{"formula": "S substituting for Si at the tetragonal MoSi2(110)/Ta-terminated WC-type TaN(0001) coincidence interface", "case": "solute replacing the most open Si atom, one per 0.71 nm², 4:9 surface-cell coincidence, 0.1° rotation, strain on TaN 2.8% and 2.5%", "xc": "r2SCAN", "remark": "not checked against measurements; an idealized interface, with no sites tried inside the TaN", "segregation energy from substitutional solution in the MoSi2 bulk (negative when the solute is bound) [eV]": -0.13}
{"formula": "substitutional S on the Si sublattice at the (211) twin boundary in C11b MoSi2", "case": "solute on the Si site 3.4 Å away from the interface plane, boundary area of 0.85 nm² per solute atom", "xc": "r2SCAN", "remark": "not checked against measurements", "segregation energy from substitutional solution in the MoSi2 bulk (negative when the solute is bound) [eV]": -0.03}
{"formula": "Cl substituting for Si at the coincidence interface of tetragonal MoSi2(110) with TiN(001)", "case": "substituting for Si 0.7 Å from the interface plane, one solute atom per 1.06 nm², matched at 6:12 surface cells, rotated by 1.7°, TiN strained by 2.7% and -3.8%", "xc": "r2SCAN", "remark": "not checked against measurements; an idealized interface, with no sites tried inside the TiN; the solute relaxes over 1 Å off that site", "segregation energy from substitutional solution in the MoSi2 bulk (negative when the solute is bound) [eV]": -2.64}